| crystal | symmetry | system | functional | remark | result |
|---|---|---|---|---|---|
| Sr/Mo co-doped orthorhombic Pbcn HfO2 with 3.12% Sr and 3.12% Mo on the cation sites | - | stress-free, Hf30SrMoO64 SQS supercell, one configuration | r²SCAN+rVV10 | not checked against measurements | energy above the polar orthorhombic phase (Pca2_1) 48.5 meV per formula unit |
| Si(100)-(2×1), with one H on each dimer atom | - | reaction Si-H* + Al(OMe)3 → Si-Al(OMe)2* + MeOH (ligand exchange on a hydrogen-ended surface), 1.18 nm² cell | r²SCAN+rVV10 | its k-points omit Γ, so the gap may be too wide | lowest unoccupied energy level of the product slab with respect to vacuum, without any gaseous by-product -3.42 eV |
| anatase TiO2 with 4 Sb for Ti and 1 Ti vacancy in 16 formula units | - | lowest arrangement found, stress-free, space group P1, the ideal anatase cell's axes a ≤ b, single domain at 0 K and fixed strain | DFT-LDA | the same calculation in r2SCAN+rVV10 missed its lab check | isotropic average of the static dielectric tensor 26.5; static k-value in the a direction 27.9; b-axis static dielectric constant 33.7; static permittivity εc 17.8 |
| m-zirconia | - | fluorine on the oxygen site paired with yttrium on the zirconium site (F(O)–Y(Zr)), charge -1, spin 1/2, on the O site with 3 Zr at a mean 2.09 Å, about C1 symmetry, nucleus: Zr with 6 O at 2.09 to 2.30 Å and 1 F at 2.18 Å, with the most spin | HSE | hardly checked against measurements for such a metal; much of the isotropic part may be the PAW potential's error; the isotropic part is numerically unsure by about 3 MHz; the orbital term is left out, and may be large; the isotropic part lacks core polarization | ⁹¹Zr isotropic hyperfine coupling constant 48.5 MHz |
| polar orthorhombic (Pca21) HfO2 with Sr on 6.25% of the cation sites and compensating vacancies on 3.12% of the O sites | - | (001) film at 0% biaxial strain, one quasi-random Hf30Sr2O62 cell, lowest unconstrained path found for polarization reversal in 32 formula units | GGA-PBEsol | not checked against measurements | polarization switching barrier 26.8 meV per formula unit |
| Ta2O5 (amorphous) | - | reaction Ta-O + HCl → Ta-Cl + H-O of one molecule with one Ta-O bond, breaking one 1.89 Å bond, chosen for its low saddle-point energy, between an attacked Ta with 5 O ligands and a leaving O linking 2 Ta at an angle of 160° | r²SCAN+rVV10 | this method missed its lab check on reaction energies; a learned potential made the glass; the search is unsure in glasses with a metal; the attacked bond doesn't fully break | energy of reaction from the separated gas molecule and glass, negative when energetically favored 0.00 eV |
| a-GaZnO (Ga:Zn = 5:1) | - | Ga atom (neighbours O at 1.83, 1.85 and 1.87 Å; H at 1.55 Å; nearest metal Ga at 3.08 Å; 1.55 Å from the defect) at an O vacancy holding one H (charge -1; as H on metal; the missing O was bonded to 3 Ga and 1 Zn; nearest metals Ga at 1.6 Å, Ga at 1.7 Å, Ga at 2.3 Å, Zn at 2.6 Å and Ga at 3.4 Å) | HSE06 on r²SCAN geometries | such values missed their lab check; a learned potential made the glass; metals trap two of the electrons | ⁷¹Ga C_Q -22.7 MHz; asymmetry parameter η of the electric field gradient tensor 0.41 |
| La2O3 (amorphous) | - | reaction La-O + H2O → La-OH + H-O of one molecule with one La-O bond, a single bond of length 2.45 Å selected for low TS energy, target La bound to 6 O, departing O bound to 4 La at 91°, 102° and 152° from the bond | PBE0-D3(BJ) on r²SCAN+rVV10 geometries | the same calculation in r2SCAN+rVV10 missed its lab check on reaction energies; a learned potential made the glass; other bonds change too; the search is unsure in glasses with a metal; the attacked bond doesn't fully break | energy of reaction from the separated gas molecule and glass, negative when energetically favored -1.61 eV |
| HfF4 (100) | - | ligand transfer F* + Al(CH3)3 → CH3* + AlF(CH3)2, which hands CH3 to a top Hf atom (originally bonded to 6 F; already with 2 CH3 in place of as many F), surface area of 1.52 nm² per cell | RPBE//r²SCAN+rVV10 | r2SCAN+rVV10 missed its lab check on barriers; a higher saddle may lie on the way; a lower path may exist; the barrier may be largely the molecule's release from another site; the ligand ends on another atom; the product has a lower form; the saddle covers only part of the step; the saddle may be that of another motion | effective barrier including desorption, defined as the largest rise from any state to a later state 1.83 eV |
| wurtzite GaN | P63mc | Fe on Ga's site next to Zn on Ga's site, charge 0, spin 2, about C1 symmetry, nucleus: Fe with 4 N at 1.87 to 1.95 Å, part of the defect and with the most spin | PBEsol on HSE06 geometries | transition-metal guests' couplings missed their lab check; the orbital term is left out, and may be large | isotropic component of the ⁵⁷Fe A tensor -11.6 MHz; axial component T of the ⁵⁷Fe hyperfine tensor (A∥ = a_iso + 2T) 2.85 MHz |
| clean (111) surface of Ir | - | reaction OMe* → O* + CH3* (ligand's decomposition on a metal; following MeOH → OMe* + H), A = 1.02 nm² per surface cell | RPBE//r²SCAN+rVV10 | not checked against measurements | activation barrier, largest rise from a minimum to a saddle 1.42 eV; activation energy for the back reaction 1.56 eV |
| extra scandium atom in organosilicate glass (SiCOH) in which every Si bears one methyl group | - | in charge state +1, mean value across supercells | r²SCAN | the glass is a bond-switching model | Bader charge of Sc in the initial state of the migration 2.07 e; total magnetic moment in the initial state of migration 0.0 Bohr magnetons; first-neighbor distance of Sc at the starting point of the migration path 1.89 Å; elastic strain energy of the glass network at the start of migration 9.65 eV |
| zinc-blende gallium phosphide | F-43m | magnesium on the gallium site paired with a missing phosphorus atom (Mg(Ga)–v(P)), charge +2, atom: Ga with 3 P at 2.29 to 2.30 Å, 2.9 Å from the defect | r²SCAN | - | ground-state Bader charge of Ga 0.73 e; Bader charge difference Δq of Ga (defective minus pristine crystal) -0.07 e |
| crystalline MnCl2 | R-3m | etch reaction MnCl2(s) + C2H6(g) → MnCl(C2H5)(g) + HCl(g) | rev-vdW-DF2//r²SCAN+rVV10 | only r2SCAN+rVV10 has a lab check's verdict | ΔE_rxn per atom removed (overall reaction) 4.01 eV |
| NbAl3 (niobium trialuminide) | I4/mmm | sulfur in an interstitial position (S(i)), in 1 bar H2S + 1 bar H2, provided no compound precipitates | r²SCAN | not checked against measurements | common logarithm of the equilibrium S-to-host atom ratio in solid solution at 100 °C -57.7; common logarithm of the equilibrium S-to-host atom ratio in solid solution at 400 °C -33.3; common logarithm of the equilibrium S-to-host atom ratio in solid solution at 800 °C -21.8 |
| hydroxylated wz-ZnO(0001) at a bridging-OH density of 5.6 nm⁻² | - | reaction O-H* + SnCl4 → O-SnCl3* + HCl (first ligand exchange), in-plane supercell area of 1.08 nm² | transition-state theory on RPBE//r²SCAN+rVV10 | r2SCAN+rVV10 missed its lab check on barriers; other bonds change too; the polar slab has an unscreened field; the products lie above the transition state | base-10 logarithm of the rate constant (in s⁻¹) for surmounting the barrier from an intermediate at 100 °C -3.8; base-10 logarithm of the rate constant (in s⁻¹) for surmounting the barrier from an intermediate at 200 °C -0.1; base-10 logarithm of the rate constant (in s⁻¹) for surmounting the barrier from an intermediate at 300 °C 2.3; base-10 logarithm of the rate constant (in s⁻¹) for surmounting the barrier from an intermediate at 400 °C 4.0 |
| B on Ru's site in amorphous Ru80P20 | - | mean over sites | r²SCAN | not checked against measurements; a learned potential made the glass | ΔE_sub, reference: bulk B, bulk Ru 0.18 eV |
| cubic scandium oxide | - | magnesium on the scandium site paired with hydrogen in an interstitial position (Mg(Sc)–H(i)), charge-state-specific ground-state geometry | HSE | not checked against measurements | formation energy relative to the unstrained crystal at -1.5% hydrostatic volume strain, defect charge 0 -2 meV; formation energy relative to the unstrained crystal at +1.5% hydrostatic volume strain, defect charge 0 -3 meV; E_f(ε) − E_f(0) for charge state q = 0, biaxial strain ε = -2% in the (001) plane, most favorable orientation -102 meV; E_f(ε) − E_f(0) for charge state q = 0, biaxial strain ε = +2% in the (001) plane, most favorable orientation -65 meV; change in defect formation energy at -1% strain under uniaxial stress along [110] for charge state 0, most favorable orientation -38 meV; change in defect formation energy at +1% strain under uniaxial stress along [110] for charge state 0, most favorable orientation -19 meV |
| Al3Zr | I4/mmm | interstitial C next to a vacancy of Al, vacancy on the 4e Al site, in a hole beside the vacant site, D023 structure | LAK + defect scattering theory | not checked against measurements | orientationally averaged specific residual resistivity (dilute limit) 24.7 μΩ cm per at.% |
| monoclinic hafnium oxide | P21/c | carbon on the oxygen site paired with silicon on the hafnium site (C(O)–Si(Hf)), O site, CN = 4 (Hf), d_avg = 2.20 Å, M = 1 μB (q = -1), 0 μB (q = -2) | HISS | one charge is never the lowest (negative U); the host also self-traps holes; such values missed their lab check | luminescence band width at 0 K for capture of a hole by the defect with charge -2 0.53 eV |
| F-decorated V_N near the interface between Si3N4 and the polar Al0.25Ga0.75N surfaces | - | interface 1: metal-face Al0.25Ga0.75N(0001)/Si3N4, 1.4 Å into Al0.25Ga0.75N | HSE | one site in one model; not checked against measurements | passivation energy ΔE_pass w.r.t. molecular F2 at EF − E_VBM = Eg/2 in Al0.25Ga0.75N (< 0 if exothermic) -4.09 eV; reaction energy for defect + HF → passivated defect + 1/2 H2 (negative if exothermic), Fermi level at midgap of Al0.25Ga0.75N -1.19 eV |
| Cu (copper) | Fm-3m | Ni_Cu + C_i defect complex, 108-atom host supercell | PBEsol on rescaled r²SCAN geometries | not checked against measurements | binding energy (most stable structure identified, positive for attraction and negative for repulsion) 0.508 eV |
| gaseous Fe(CO)3(OH2) | - | name: aquatricarbonyliron | B2GP-PLYP-D3(BJ)//ωB97X-D3(BJ) | not checked against measurements; spin-contaminated; this method's vertical and adiabatic electronic energies are in an impossible order, so at least one is poor | VEA 0.34 eV |
| RuAl (ruthenium aluminide) | Pm-3m | Ti_Al + N_i defect complex, CsCl prototype, 108-site supercell, pair distance 3.41 Å, 2 common host neighbours, N coordinated by 2 Al and 4 Ru | PBEsol on rescaled r²SCAN geometries | not checked against measurements | pair binding energy (positive when binding is favorable) -0.047 eV |
| reaction ScCp3* → ScCp2* + (Cp)* on Al/Sc-terminated Al3Sc(111) precovered with 6.9 CH3 per nm² | - | in-plane cell area 2.03 nm² | RPBE//rev-vdW-DF2 | the surface itself rearranges; the layer rearranges into a higher form than its reference, and a lower one may exist; only an estimate, as no saddle converged; the reactant is unbound in this method, so this means little | forward barrier Ea,fwd, referenced to the adsorbed reactant 1.43 eV |
| luzonite Ga3AlAs4 | P-43m | Pt on Al's site, an ordered alloy | DD-RSH-CAM | - | minimum stable charge q_min -2 e |
| a-InGaO (In:Ga = 2:1) | - | O atom (bonded to 1 In and 3 Ga at 1.86 to 2.65 Å), quenched, defect-free, sample ID 4 | HSE06 on r²SCAN geometries | such values missed their lab check; a learned potential made the glass | ¹⁷O QCC (C_Q) 5.20 MHz |
| TMS-silylated amorphous SiO2 with 2.1 O-SiMe3 and 2.1 OH per nm² | - | intact adsorbed HfBr4, surface coverage 0.69 nm⁻² | r²SCAN on r²SCAN+rVV10 geometries | one small patch, and a learned potential made the glass; the surface is metastable, as it has a lower form | ΔE_vac relative to the adsorbate-free surface 0.75 eV |
| a-InZnO (In:Zn = 1:1) | - | O atom (bonded to 4 In; 2.95 Å from the defect) at an O vacancy holding two H (charge +2; as one H on metal and a hydroxyl; the missing O was bonded to 2 In and 2 Zn; nearest metals Zn at 1.9 Å, In at 2.1 Å, Zn at 2.6 Å, In at 3.0 Å and In at 3.6 Å) | HSE06 on r²SCAN geometries | such values missed their lab check; a learned potential made the glass; the sign means little, as η is near 1 | ¹⁷O QCC (C_Q) -2.08 MHz |
| AlSc | Pm-3m | Bi impurity, Δμi ≤ 0 and vacancy E_f ≥ 0 as the only bounds on the rich limits, no limits from other compounds | PBEsol on r²SCAN geometries | the same calculation in r2SCAN missed its lab check; this route is in doubt | activation energy for Al-vacancy-mediated diffusion at equilibrium under Sc-rich conditions, referenced to the most stable site 2.77 eV; equilibrium activation energy Q for diffusion via Al vacancies in the Al-rich limit, measured from its lowest-energy site 3.70 eV |
| post-reaction complex of the ligand exchange TiF4 + In(CH3)3 → Ti(CH3)F3 + In(CH3)2F in the gas phase | - | total electron spin 0 | PBE0-D3(BJ)//ωB97X-D3(BJ) | not checked against measurements | H(298 K) − ΣH(free reactants, 298 K) -51.5 kJ mol⁻¹ |
| clean (0001) surface of ruthenium | - | band of the antisymmetric Ru-N stretch of NH2 bonded to two Ru (2 modes per cell) at the reacting site after the step N2H4 → NH2* + NH2* (N2H4 dissociates at its N-N bond), in-plane cell area of 1.0 nm² | GGA-PBEsol | the product may have lower forms | avg. bond length (stretching bonds) 2.094 Å |